Computed values

* WC-type molybdenum phosphide: r2SCAN r2SCAN electron-phonon resistivity at room temperature in the lowest-resistivity direction, including any SOC correction 9.09 micro-ohm cm
* Nb3Mo intermetallic [Fm-3m]: r2SCAN r2SCAN electron-phonon resistivity at room temperature in the lowest-resistivity direction, including any SOC correction 11.73 micro-ohm cm
* calcium nickel silicide (CaNi5Si2) [I4/mmm], spin-orbit: if heavy: r2SCAN r2SCAN electron-phonon resistivity at room temperature in the lowest-resistivity direction, including any SOC correction 10.55 micro-ohm cm, resistivity anisotropy ρ_max/ρ_min (r2SCAN, with any spin-orbit correction) 1.48, electrical resistivity due to phonon scattering at 77 K in the Ziman approximation, using r2SCAN with any correction for spin-orbit interaction 1.76 micro-ohm cm, relative increase in electron-phonon resistivity with temperature at room temperature in r²SCAN (spin-orbit correction included, if any) 0.372 % per K, τ_Drude (300 K, r2SCAN, SOC-corrected where applicable) 27.4 fs, r2SCAN plasma frequency 3.89 eV
* La4Mg3Rh2 intermetallic [P2/m]: r2SCAN r2SCAN electron-phonon resistivity at room temperature in the lowest-resistivity direction, including any SOC correction 61.83 micro-ohm cm
* ZrNb3Al2C2 [P3m1]: r2SCAN r2SCAN electron-phonon resistivity at room temperature in the lowest-resistivity direction, including any SOC correction 22.91 micro-ohm cm
* lanthanum rhodium germanide (LaRh3Ge2) [P63/mmc]: r2SCAN r2SCAN electron-phonon resistivity at room temperature in the lowest-resistivity direction, including any SOC correction 25.55 micro-ohm cm
* cherepanovite (rhodium monoarsenide): r2SCAN r2SCAN electron-phonon resistivity at room temperature in the lowest-resistivity direction, including any SOC correction 41.27 micro-ohm cm
* calcium nickel germanide (CaNiGe2) [Cmcm]: r2SCAN r2SCAN electron-phonon resistivity at room temperature in the lowest-resistivity direction, including any SOC correction 16.22 micro-ohm cm